According to DFT (LDA), zinc aluminum selenide in #82 (-1% uniaxial strain along [001]) has an average electron effective mass of 0.17 m₀.
According to DFT-PBEsol, SnGeO4 in Pmn21 (+2% uniaxial strain along [100]) has an average electron effective mass of 0.18 m₀.
According to DFT (r2SCAN), Ge2SiN4 in #6 (+3.6% shear strain between [001] and [010]) has an average electron effective mass of 0.33 m₀.
At the DFT-PBEsol level, In5AlP6 in #115 (at 3 GPa) shows an average electron effective mass of 0.10 m₀.
According to TPSS, As2Sb2SeTe5 in #6 has an average electron effective mass of 0.55 m₀.
At the LAK level, MgFBr in #194 (-1.2% uniaxial strain along [1-100]) shows an average electron effective mass of 0.39 m₀.
According to PW91, Pb3S2Se in #139 has an average electron effective mass of 0.14 m₀.
At the PBE+D3(BJ) level, SrC2N2Se2 in #15 (-2.4% uniaxial strain along [001]) (remark: doubtful) shows an average electron effective mass of 1.65 m₀.